Computed values

crystal, symmetry, system, functional, remark, surface energy [J/m²], measured
ordered Sn0.75Ge0.25Se(010) surface, P2/c, 16.6 Å thick, WC, doubtful: it includes the strain energy of another functional's geometry, 0.4, -
CsRb2MgBr5(100) surface, Immm, 7.9 Å thick, HSE06, -, 0.2, -
CaO2, Pna21, "(100) surface, 3.5 Å film", MACE-MPA-0 (machine-learned potential), -, 0.9, -
LiLuSTe(11-20) surface, P3m1, 12.2 Å thick, HISS+SOC, doubtful: it includes the strain energy of another functional's geometry, 0.6, -
Mg2La3Au3Sn(010) surface, Amm2, 19.6 Å thick, HISS, doubtful: it includes the strain energy of another functional's geometry, 1.2, -
SrNiAl2(11-20) surface, R3m, 10.5 Å thick, vdW-DF-cx, doubtful: it includes the strain energy of another functional's geometry, 1.2, -
Cr(111) surface, Pm-3n, 6.8 Å thick, MEAM (force field), -, 2.2, "Cr (Im-3m): mean surface energy = 2.3 J/m² (solid-vapor, at the melting point)"
Mn2Pd3(101) surface, I4/mmm, 9.0 Å thick, r²SCAN, not the ground state, 1.7, -